{"compound": "ordered CdS0.5Se0.5", "space_group": "No. 8", "method": "revPBE+D3(BJ)", "total energy with respect to the Cm configuration with 44% unlike-atom pairs [meV per atom]": 1.507}
{"compound": "GaAl2N3", "space_group": "No. 8", "system": "ordering with Cm symmetry, 50% of pairs unlike", "method": "MACE-MPA-0 (machine-learned potential)", "total energy with respect to the Cm configuration with 44% unlike-atom pairs [meV per atom]": -1.010}
{"compound": "SnSi2Ge3", "space_group": "No. 8", "system": "ordering with Cm symmetry, 50% of pairs unlike", "method": "GFN1-xTB (tight binding)", "total energy with respect to the Cm configuration with 44% unlike-atom pairs [meV per atom]": -9.981}
{"compound": "MgZn2O3", "space_group": "No. 8", "system": "ordering with Cm symmetry, 39% of pairs unlike", "method": "MACE-MPA-0+D3(BJ) (machine-learned potential)", "total energy with respect to the Cm configuration with 44% unlike-atom pairs [meV per atom]": 2.120}